Computed values

Calculations on an O atom (bonded to 2 Al at 1.83 to 1.98 Å and 2 Hf at 2.12 to 2.25 Å; at the interface) in a stack of orthorhombic HfO2(100) on amorphous Al2O3 with PBEsol ΔSCF on HSE06 geometries (remark: atoms' shifts narrowly missed their lab check; one small model of the interface) yield a core-level O 1s binding-energy shift (relative to the mean line inside the atom's own layer) of 0.86 eV, an initial-state part of the O 1s shift (relative to the mean line inside the atom's own layer) of 0.36 eV and a final-state (screening) part of the O 1s shift (relative to the mean line inside the atom's own layer) of 0.50 eV.

With LAK ΔSCF on r2SCAN geometries, we obtain for an O atom (of a hydroxyl; neighbours Ga at 1.90 Å (which has 3 O), Zn at 1.95 Å (4 O); H at 0.988 Å; 0.99 Å from the defect) at interstitial H (charge -1; as a hydroxyl; nearest metals Ga at 2.3 Å, Zn at 2.5 Å, Ga at 2.7 Å, Zn at 2.8 Å and Ga at 2.9 Å) in amorphous GaZnO_x (Ga/Zn = 2/1) (remark: a learned potential made the glass; metals trap two of the electrons; without the cell's charged background, about 0.2 eV higher per unit of positive charge) an O 1s binding energy relative to the average for oxygen in the defect-free film of 0.60 eV.